Computed values

crystal & system & method & remark & segregation energy from its most stable site in bulk Ru (negative if bound) [eV] \\
\hline
Zn diffusion along the (11-24)[1-100] symmetric tilt grain boundary in hcp Ru & - & r²SCAN & this method missed its lab check & -0.74 \\
W interface diffusion at the Ru(0001) ∥ TiN(111) CSL interface (Ti termination) & 16:13 coincidence cell, rotation angle 13.9°, TiN strained by 0.3% and 0.3% & RPBE & the same calculation in r2SCAN missed its lab check; an idealized interface & -0.09 \\